DFT results

VTaO4 [Cmmm, No. 65], +2.4% [001] uniaxial strain / DFT-r2SCAN (remark: doubtful: the average over energy may be far from the value at the Fermi level itself, and can even change the other way) / DOS near EF (about ±0.2 eV): 0.271 states/eV per atom